{"compound": "ScAg2(100) surface", "space_group": "I4/mmm", "system": "3.6-Å-thick slab", "method": "PBEsol", "density of states within about 0.2 eV of the Fermi energy [states/eV per atom]": 1.117}
{"compound": "dhcp Al", "space_group": "P63/mmc", "method": "PBE", "density of states within about 0.2 eV of the Fermi energy [states/eV per atom]": 0.395, "average Fermi velocity [10⁵ m/s]": 12.98}
{"compound": "TaSnS4", "space_group": "P2/m", "system": "2D sheet, N = 2 layers", "method": "LDA", "density of states within about 0.2 eV of the Fermi energy [states/eV per atom]": 0.392}
{"compound": "η-AuSn4", "space_group": "Ccce", "method": "optB88-vdW", "density of states within about 0.2 eV of the Fermi energy [states/eV per atom]": 0.457}
{"compound": "SeS (selenium monosulfide)", "space_group": "P4/mmm", "method": "r²SCAN", "density of states within about 0.2 eV of the Fermi energy [states/eV per atom]": 0.453, "average Fermi velocity [10⁵ m/s]": 15.09}
{"compound": "LiFeAs", "space_group": "P4/nmm", "system": "(100) surface, 7.5 Å film", "method": "r2SCAN+rVV10", "remark": "doubtful", "density of states within about 0.2 eV of the Fermi energy [states/eV per atom]": 0.917}
{"compound": "Ag2Al3(001) surface", "space_group": "C2/m", "system": "15.0-Å-thick slab", "method": "PBE", "density of states within about 0.2 eV of the Fermi energy [states/eV per atom]": 0.403}
{"compound": "beta-tin elemental silicon(110) surface", "space_group": "I4_1/amd", "system": "16.9-Å-thick slab", "method": "PBEsol", "density of states within about 0.2 eV of the Fermi energy [states/eV per atom]": 0.437}
{"compound": "fluorite-type AuIn2(111) surface", "system": "3.9-Å-thick slab", "method": "PBE", "density of states within about 0.2 eV of the Fermi energy [states/eV per atom]": 0.497}
{"compound": "Au5CuSn6", "space_group": "C2/m", "system": "(100) surface, 19.8 Å film", "method": "r²SCAN", "density of states within about 0.2 eV of the Fermi energy [states/eV per atom]": 0.370}
{"compound": "AgCu6(001) surface", "space_group": "C2/m", "system": "17.2-Å-thick slab", "method": "LDA", "density of states within about 0.2 eV of the Fermi energy [states/eV per atom]": 0.313}
{"compound": "ordered Hf0.4Zr0.6N(010) surface", "space_group": "Immm", "system": "6.8-Å-thick slab", "method": "PBE", "density of states within about 0.2 eV of the Fermi energy [states/eV per atom]": 0.336}
{"compound": "hcp Hf", "space_group": "P63/mmc", "method": "PBEsol", "density of states within about 0.2 eV of the Fermi energy [states/eV per atom]": 0.821}
{"compound": "L12 Ni3Fe", "space_group": "Pm-3m", "method": "LDA", "density of states within about 0.2 eV of the Fermi energy [states/eV per atom]": 0.762, "spin polarization ratio near the Fermi energy [%]": -59.60, "maximum spin magnetic moment on a single atom [μB]": 2.853, "lab value": "ordered moment = 2.99 μB (Cu3Au type, for Fe, ordered state)"}
{"compound": "hcp Co", "space_group": "P63/mmc", "system": "(0001) surface, 5.9 Å film", "method": "PBE", "density of states within about 0.2 eV of the Fermi energy [states/eV per atom]": 1.139, "spin polarization ratio near the Fermi energy [%]": -73.76, "maximum spin magnetic moment on a single atom [μB]": 1.799}
{"compound": "C54 TiGe2", "space_group": "Fddd", "system": "(100) surface, 6.2 Å film", "method": "PBEsol", "density of states within about 0.2 eV of the Fermi energy [states/eV per atom]": 0.865}
{"compound": "TiTaNb2C4", "space_group": "P4mm", "method": "PBEsol", "density of states within about 0.2 eV of the Fermi energy [states/eV per atom]": 0.339}
{"compound": "TaW2(001) surface", "space_group": "Fmmm", "system": "20.3-Å-thick slab", "method": "WC", "density of states within about 0.2 eV of the Fermi energy [states/eV per atom]": 0.533}
{"compound": "C54 TiSi2", "space_group": "Fddd", "system": "(010) surface, 12.3 Å film", "method": "PBEsol", "density of states within about 0.2 eV of the Fermi energy [states/eV per atom]": 0.503}
{"compound": "θ-Al2Cu", "space_group": "I4/mcm", "system": "(100) surface, 12.1 Å film", "method": "PBEsol+D3(BJ)", "remark": "doubtful", "density of states within about 0.2 eV of the Fermi energy [states/eV per atom]": 0.365}
{"compound": "TiGeSi", "space_group": "Imm2", "method": "LDA", "density of states within about 0.2 eV of the Fermi energy [states/eV per atom]": 0.536, "average Fermi velocity [10⁵ m/s]": 5.543}
{"compound": "CuO (copper(II) oxide)", "system": "(101)-oriented slab, ~10 Å thick, outermost O replaced by Se", "method": "RPBE+D3", "density of states within about 0.2 eV of the Fermi energy [states/eV per atom]": 0.502}
{"compound": "ZrPtGe2", "space_group": "Pmn2_1", "method": "PBEsol", "density of states within about 0.2 eV of the Fermi energy [states/eV per atom]": 0.380}
{"compound": "NiFe(100) surface", "space_group": "P4/nmm", "system": "6.2-Å-thick slab", "method": "PBE", "density of states within about 0.2 eV of the Fermi energy [states/eV per atom]": 1.109, "spin polarization ratio near the Fermi energy [%]": -70.26, "maximum spin magnetic moment on a single atom [μB]": 2.886}